DFT results

α-Si3N4 (+1.6% (0001) biaxial strain) was studied in GFN1-xTB (tight binding) (remark: doubtful), where its hole effective mass (harmonic mean over directions) equals 2.530 m0.

Within PBEsol, B2 FeRh (Pm-3m, cubic) is found to have an elastic constant C12 of 195.2 GPa, an elastic constant C44 of 125.2 GPa, a max. atomic spin moment m_s of 3.118 μ_B, a Hill-averaged Poisson ratio of 0.332, a longitudinal sound velocity v_l (polycrystalline) of 5.824 km s⁻¹ and an aggregate shear-wave velocity V_S of 2.921 km s⁻¹. As measured, it has an ordered moment of 3.17 μB (CsCl type, for Fe, ferromagnetic state above 320 K, near-equiatomic).

Within revPBE, double perovskite Ba2LaIrO6 (R-3, rhombohedral) (+2.4% (0001) biaxial strain) is found to have a magnetic moment of 0.2 μB per atom.

β-P4S5 (uniaxial strain ∥ [001]: +1.5%, transverse dimensions constant) was studied in PBE0, where its theoretical energy gap equals 4.1 eV.

rhombohedral Mg1 Se2 Sr1 (R-3m, rhombohedral) (-2.25% (0001) biaxial strain) was studied in r2SCAN+D3(BJ), where its theoretical energy gap equals 2.7 eV.

Within PBE, monoclinic Mg5 O6 Zn1 (C2/m, monoclinic) ((010) biaxial strain, ε_∥ = +1.5%, ε_⊥ = 0) (remark: doubtful) is found to have a hole effective mass (harmonic mean over directions) of 1.536 m0.

Within PBE+U, rhombohedral Ag6 Mn1 Ni6 O14 (R-3, rhombohedral) is found to have a heat of formation of -0.9 eV/atom.

Within HSEsol, cubic Al1 Ba2 O6 Ta1 (Fm-3m, cubic) is found to have a theoretical energy gap of 5.1 eV.

Within LDA, tetragonal ordered Sn0.6Ge0.4 (P4/mbm, tetragonal) (uniaxial strain ∥ [110]: +1%, transverse dimensions constant) is found to have a DOS within ~0.2 eV of E_F of 0.474 states/eV per atom, an energy difference ΔE with respect to the unstrained lattice of 0.607 meV atom⁻¹ and a σ_uniaxial (tensile > 0) of 0.856 GPa.

Within r2SCAN+rVV10, Li5Cl4Br (I4/mmm) (at 8 GPa) is found to have a hole effective mass (harmonic mean over directions) of 0.840 m0.

Within r2SCAN+D3(BJ), MoSTe (R3m) (-1% uniaxial strain along [1-100]) is found to have an energy difference ΔE with respect to the unstrained lattice of 1.094 meV atom⁻¹ and a σ_uniaxial (tensile > 0) of -1.672 GPa.

rhombohedral Li2 Nb1 O6 Ta1 (R-3, rhombohedral) was studied in PBEsol, where its compression modulus equals 149 GPa.

tetragonal Ba1 Hf2 O6 Sr1 (P4/mmm, tetragonal) ((001) biaxial strain, ε_∥ = +2%, ε_⊥ = 0) was studied in PBEsol, where its average electron effective mass equals 0.50 m0.

Within PBE, rhombohedral Al2 Bi1 La1 O6 (R32, rhombohedral) (pressure: 8 GPa) is found to have a theoretical direct gap E_g,dir of 2.937 eV.

Nb2VN3 (P-6m2) (+3.6% biaxial strain in the (0001) plane) was studied in CHGNet 0.3.0 (machine-learned potential), where its energy difference ΔE with respect to the unstrained lattice equals 27.09 meV atom⁻¹ and its average in-plane stress (tensile positive) equals 12.28 GPa.

Within PBE, Ba2RuTaO6 (Fm-3m) is found to have a DOS within ~0.2 eV of E_F of 0.357 states/eV per atom, a spin polarisation in the vicinity of the Fermi level of -89.29 % and a max. atomic spin moment m_s of 0.773 μ_B.